DFT results

Calculations on AgPdCuSn [I-4m2, #119] with r2SCAN+SOC yield a DOS near EF (about ±0.2 eV) of 0.345 states/eV per atom and a ⟨vF⟩ of 9.526 10⁵ m/s. Calculations on FePtNi [I4mm, #107] with GGA-PBEsol yield a total magnetic moment per atom of 1.24 μB/atom. With PBEsol+SOC, we obtain for Heusler ScAu2Al a DOS near EF (about ±0.2 eV) of 0.455 states/eV per atom and a ⟨vF⟩ of 6.790 10⁵ m/s. Calculations on Mn2Ni3Ag [P4/mmm, #123] with PBEsol+SOC yield a total magnetic moment per atom of 1.43 μB/atom. Calculations on HfCuZn6 [P4/mmm, #123] with HSE yield a theoretical band gap Eg of 0.00 eV. With HSE, we obtain for LaYGa2 [Amm2, #38] (remark: doubtful: it includes the strain energy of another functional's geometry) a ΔHf of -0.73 eV per atom. With r²SCAN, we obtain for α-cristobalite GeO2 [P4_12_12, #92] (+1% equibiaxial strain in (110)) an out-of-plane strain ε⊥ for the (110) orientation of -0.556 %. With r2SCAN+rVV10+SOC, we obtain for NaLi2Zr3Rh3Sn3 [Imm2] (at 3 GPa) a mean atomic volume of 16.6 A^3/atom. Calculations on HfP2 [P4/nmm, #129] with GGA-PBEsol yield a mean atomic volume of 15.9 A^3/atom. Calculations on Ta4CO3 [Pm-3m, #221] with TM yield a DOS near EF (about ±0.4 eV) of 0.558 states/eV per atom. Calculations on In2PSb [R3m] with GGA-PBEsol (remark: without LO-TO splitting) yield a maximum zone-center phonon frequency (no LO-TO splitting) of 305 cm^-1. With HSE, we obtain for CsNaHgSe2 [I-4m2, #119] (using the CsNaHgTe2 cell parameters) a theoretical direct gap Eg,dir of 1.241 eV.